{"compound": "C₄H₃Br₃N₂", "space_group": "P1̄", "method": "r2SCAN+rVV10", "nearest neighbours (C–H) [Å]": 1.09, "nearest neighbours (C–N) [Å]": 1.32, "nearest neighbours (C–Br) [Å]": 1.85}
{"compound": "Ga₅La₂Rh₃", "space_group": "Ibam", "method": "r2SCAN", "nearest neighbours (Rh–Ga) [Å]": 2.51, "nearest neighbours (La–Ga) [Å]": 3.15}
{"compound": "Ca₂CoO₅Pd", "space_group": "Cmc2₁", "method": "r2SCAN+U", "nearest neighbours (Co–O) [Å]": 1.90, "nearest neighbours (Pd–O) [Å]": 2.00, "nearest neighbours (Ca–O) [Å]": 2.31}
{"compound": "KCuP2Se5", "space_group": "P21/c", "method": "r2SCAN+rVV10", "nearest neighbours (P–Se) [Å]": 2.14, "nearest neighbours (Cu–Se) [Å]": 2.37, "nearest neighbours (K–Se) [Å]": 3.38}
{"compound": "EuGe2VO7", "space_group": "C2", "method": "r2SCAN+U", "nearest neighbours (Ge–O) [Å]": 1.73, "nearest neighbours (V–O) [Å]": 1.91, "nearest neighbours (Eu–O) [Å]": 2.31}
{"compound": "Sc2RhGa", "space_group": "Fm-3m", "method": "r2SCAN", "nearest neighbours (Sc–Ga) [Å]": 2.84, "nearest neighbours (Sc–Rh) [Å]": 2.84}
{"compound": "AlScSr₂Te₅", "space_group": "Cmc2₁", "method": "r2SCAN+rVV10", "nearest neighbours (Al–Te) [Å]": 2.56, "nearest neighbours (Sc–Te) [Å]": 2.86, "nearest neighbours (Sr–Te) [Å]": 3.30}
{"compound": "Ga₃Ho", "space_group": "P6₃/mmc", "method": "r2SCAN", "nearest neighbours (Ga–Ga) [Å]": 2.68, "nearest neighbours (Ho–Ga) [Å]": 2.92}
{"compound": "Br₄Cl₂Cs₂Mn", "space_group": "I4/mmm", "method": "r2SCAN+U+rVV10", "nearest neighbours (Mn–Cl) [Å]": 2.30, "nearest neighbours (Mn–Br) [Å]": 2.49, "nearest neighbours (Cs–Cl) [Å]": 3.67}
{"compound": "Mg₄PtRh₃", "space_group": "I4/mmm", "method": "r2SCAN", "nearest neighbours (Mg–Rh) [Å]": 2.67, "nearest neighbours (Mg–Pt) [Å]": 2.69}
{"compound": "Cr₂MoNa₃O₆", "space_group": "C2/m", "method": "r2SCAN+U", "nearest neighbours (Cr–O) [Å]": 2.03, "nearest neighbours (Mo–O) [Å]": 2.14, "nearest neighbours (Na–O) [Å]": 2.30}
{"compound": "CuGa₄PdSc₂", "space_group": "Amm2", "method": "r2SCAN", "nearest neighbours (Cu–Ga) [Å]": 2.50, "nearest neighbours (Ga–Ga) [Å]": 2.52, "nearest neighbours (Pd–Ga) [Å]": 2.54, "nearest neighbours (Sc–Cu) [Å]": 2.78, "nearest neighbours (Sc–Pd) [Å]": 2.78}